gaseous P(NCO)3, name: tris(isocyanato)phosphine by binary-encounter-Bethe (BEB) theory on G0W0 levels//ωB97X-D3(BJ) (remark: not checked against measurements) -> total electron ionization cross section at 12 eV 0.276 Å², total electron ionization cross section at 15 eV 1.42 Å², total electron ionization cross section at 20 eV 4.20 Å², total electron ionization cross section at 30 eV 9.29 Å², total electron ionization cross section at 50 eV 14.3 Å², total electron ionization cross section at 70 eV 15.9 Å²
gaseous ZrCl(OMe)3, name: chlorotrimethoxozirconium by binary-encounter-Bethe (BEB) theory on G0W0 levels//ωB97X-D3(BJ) (remark: not checked against measurements) -> total electron ionization cross section at 12 eV 0.673 Å², total electron ionization cross section at 15 eV 3.03 Å², total electron ionization cross section at 20 eV 7.85 Å², total electron ionization cross section at 30 eV 14.8 Å², total electron ionization cross section at 50 eV 20.9 Å², total electron ionization cross section at 70 eV 22.4 Å²
gaseous NEtMe, name: ethylmethylaminyl radical by binary-encounter-Bethe (BEB) theory on Hartree-Fock orbitals with an ωB97M-V threshold (remark: not checked against measurements) -> total electron ionization cross section at 12 eV 0.258 Å²
gaseous SiHMeCl2, name: dichloro(methyl)silane by binary-encounter-Bethe (BEB) theory on G0W0 levels//ωB97X-D3(BJ) (remark: not checked against measurements) -> total electron ionization cross section at 12 eV 0.0618 Å², total electron ionization cross section at 15 eV 1.46 Å², total electron ionization cross section at 20 eV 4.76 Å², total electron ionization cross section at 30 eV 9.26 Å², total electron ionization cross section at 50 eV 12.7 Å², total electron ionization cross section at 70 eV 13.2 Å²
gaseous InMeF2, name: difluoro(methyl)indium by binary-encounter-Bethe (BEB) theory on G0W0 levels//ωB97X-D3(BJ) (remark: not checked against measurements) -> total electron ionization cross section at 12 eV 0.0124 Å², total electron ionization cross section at 15 eV 0.463 Å², total electron ionization cross section at 20 eV 2.23 Å², total electron ionization cross section at 30 eV 5.03 Å², total electron ionization cross section at 50 eV 8.01 Å², total electron ionization cross section at 70 eV 9.09 Å²
gaseous MoF5(NHMe), name: pentafluoro(methylamido)molybdenum by binary-encounter-Bethe (BEB) theory on G0W0 levels//ωB97X-D3(BJ) (remark: not checked against measurements) -> total electron ionization cross section at 12 eV 0.0521 Å², total electron ionization cross section at 15 eV 0.411 Å², total electron ionization cross section at 20 eV 2.85 Å², total electron ionization cross section at 30 eV 7.55 Å², total electron ionization cross section at 50 eV 12.4 Å², total electron ionization cross section at 70 eV 14.4 Å²
gaseous GaCl2(OSiH3), name: dichloro(siloxo)gallium by binary-encounter-Bethe (BEB) theory on G0W0 levels//ωB97X-D3(BJ) (remark: not checked against measurements) -> total electron ionization cross section at 12 eV 0.0233 Å², total electron ionization cross section at 15 eV 1.61 Å², total electron ionization cross section at 20 eV 5.12 Å², total electron ionization cross section at 30 eV 9.85 Å², total electron ionization cross section at 50 eV 13.7 Å², total electron ionization cross section at 70 eV 14.5 Å²
gaseous ZnHMe, name: hydrido(methyl)zinc by binary-encounter-Bethe (BEB) theory on G0W0 levels//ωB97X-D3(BJ) (remark: not checked against measurements) -> total electron ionization cross section at 12 eV 0.287 Å², total electron ionization cross section at 15 eV 1.06 Å², total electron ionization cross section at 20 eV 2.55 Å², total electron ionization cross section at 30 eV 4.66 Å², total electron ionization cross section at 50 eV 6.37 Å², total electron ionization cross section at 70 eV 6.79 Å²
gaseous AlCl3(CO), name: carbonyltrichloroaluminium by binary-encounter-Bethe (BEB) theory on G0W0 levels//ωB97X-D3(BJ) (remark: not checked against measurements) -> total electron ionization cross section at 12 eV 0.0328 Å², total electron ionization cross section at 15 eV 1.84 Å², total electron ionization cross section at 20 eV 5.43 Å², total electron ionization cross section at 30 eV 10.5 Å², total electron ionization cross section at 50 eV 14.5 Å², total electron ionization cross section at 70 eV 15.2 Å²
gaseous GeCl3(OSiH3), name: trichloro(siloxy)germane by binary-encounter-Bethe (BEB) theory on Hartree-Fock orbitals with an ωB97M-V threshold (remark: not checked against measurements) -> total electron ionization cross section at 12 eV 0.0463 Å², total electron ionization cross section at 15 eV 1.24 Å²
gaseous SeF3, name: selenium trifluoride by binary-encounter-Bethe (BEB) theory on G0W0 levels//ωB97X-D3(BJ) (remark: not checked against measurements) -> total electron ionization cross section at 12 eV 0.0254 Å², total electron ionization cross section at 15 eV 0.215 Å², total electron ionization cross section at 20 eV 1.28 Å², total electron ionization cross section at 30 eV 3.42 Å², total electron ionization cross section at 50 eV 5.71 Å², total electron ionization cross section at 70 eV 6.62 Å²
gaseous PCl2(NCO), name: dichloro(isocyanato)phosphine by binary-encounter-Bethe (BEB) theory on G0W0 levels//ωB97X-D3(BJ) (remark: not checked against measurements) -> total electron ionization cross section at 12 eV 0.244 Å², total electron ionization cross section at 15 eV 1.67 Å², total electron ionization cross section at 20 eV 4.73 Å², total electron ionization cross section at 30 eV 9.29 Å², total electron ionization cross section at 50 eV 13.2 Å², total electron ionization cross section at 70 eV 14.1 Å²